r2SCAN+rVV10 run on H (isolated adatom) on ZrO2 (monoclinic, bare (-111) face) (remark: may depend on the cell and k-mesh) finished: nearest O neighbor distance in the transition-state geometry of the most favorable hop = 1.19 Å, z_TS − z_top(clean) for the lowest-barrier hop = -0.12 Å, q_Bader at the saddle point of the easiest hop = 0.58 e, adatom local spin magnetic moment, magnitude, by Hirshfeld analysis at the saddle of the minimum-barrier hop = 0.00 μ_B
r2SCAN+rVV10 run on one Mg adatom on adsorbate-free anatase TiO2(101) (remark: the adatom is metastable, as it's lower once it enters or rearranges the surface; it lies within the top layers, so is no ordinary adatom) finished: distance to the closest O atom at the energetically most favorable site = 1.90 Å, adatom height at the lowest-energy site, relative to the outermost atom of the clean surface = 0.27 Å, net atomic charge from Bader analysis at the most stable site = 1.75 e, adatom local spin magnetic moment, magnitude, by Hirshfeld analysis at the energetically most favorable site = 0.00 μ_B